Simulation summary

crystal, case, theory, remark, ionization energy [eV]
MoSTe, isolated sheet, DFT (PBEsol), doubtful, 5.91